AgNiO2, (100) slab, about 10 Å thick (on the ordered crystal's own axes), with Se for the outermost O by HSE06 => calculated energy band gap 0.00 eV
MnAlSi(110) slab [I4mm], 6.4 Å film by optPBE-vdW => net spin moment 0.44 μB per atom
Ni2SnAs [Pmmn] by mBEEF (remark: doubtful: it includes the strain energy of another functional's geometry) => formation energy per atom -0.37 eV atom⁻¹
LiH3NI [P21], neutral H vacancy (site 3 of 3), 24-atom cell by r2SCAN+D3(BJ) => mean outward displacement of first-shell atoms from the defect site 0.050 Å, max. displacement of host atoms 0.746 Å
Cd4SnGe3As8 [C2] by vdW-DF-cx => calculated energy band gap 0.00 eV
SrMgCu2Si2 [P-3m1], Sn substituting for Mg, 1 in 4 by PBEsol => D(E) averaged from about 0.4 eV below to about 0.4 eV above E_F 0.413 states/eV per atom
Mg2CuTeO6 [P1], neutral O vacancy defect (Vac_O) (site 6 of 6), 30-atom cell, from the pure elements by PBEsol => ΔE_f 2.95 eV
Cd4HgSSe4 [Imm2], neutral Cd vacancy (site 2 of 4), 30-atom cell, from the pure elements by PET-OMat-S (machine-learned potential) => ΔE_f 3.35 eV
FeIr2Rh [I-4m2] by BEEF-vdW => net spin moment 0.80 μB per atom
L-Mg2NF(110) slab, 8.9 Å film by r²SCAN => calculated minimum vertical band gap 1.201 eV
SrCa2Te3(001) slab [Immm], 6.8 Å film by LDA (VWN) (remark: doubtful: it includes the strain energy of another functional's geometry) => surface energy γ 0.83 J/m²
1T-HfTe2, Zn dopant on a Hf site (Zn_Hf), 1 in 9 by r2SCAN+rVV10 => ΔE_sub 3.26 eV